r²SCAN run on FeSi2 [Cmce] finished: effective electron mass in the b direction = 2.6 m_e, effective mass of electrons along the crystallographic c axis = 3.6 m_e, a-axis electron effective mass = 6.8 m_e
r²SCAN run on NaGeSbO5 [No. 15] finished: effective electron mass along c* = 0.37 m_e, effective electron mass in the b direction = 0.37 m_e, a-axis electron effective mass = 0.41 m_e
r²SCAN run on In(SO4)(OH) [No. 15] finished: electron effective mass in a direction tilted 19 degrees from the c axis = 0.41 m_e, conduction-band effective mass 19° off the bc-plane normal = 0.44 m_e, effective electron mass in the b direction = 0.57 m_e
r2SCAN+U run on Ba3Sr5MnTi7O24 [No. 8] finished: effective mass of electrons at an angle of 4° to the crystallographic a axis = 2.2 m_e, effective electron mass in the b direction = 2.6 m_e, electron m* at 4° relative to the a–b plane normal = 7.3 m_e
r2SCAN+rVV10 run on ZnInAsSe [No. 160] finished: effective mass of electrons in the (001) plane = 0.071 m_e, effective mass of electrons along the crystallographic c axis = 0.089 m_e
r2SCAN+rVV10 run on DyPaS4 [No. 10] finished: effective electron mass in the b direction = 3.0 m_e, electron effective mass in a direction tilted 8 degrees from the c axis = 4.2 m_e, conduction-band effective mass 8° off the bc-plane normal = 9.6 m_e
r2SCAN+rVV10 run on KBaNbSe4 [P21/m] finished: effective electron mass in the b direction = 0.67 m_e, electron effective mass in a direction tilted 19 degrees from the c axis = 1.6 m_e, conduction-band effective mass 19° off the bc-plane normal = 3.4 m_e
r2SCAN+U run on NH4VP2O7 [No. 14] finished: effective mass of electrons along the crystallographic c axis = 4.9 m_e, effective electron mass in the b direction = 8.7 m_e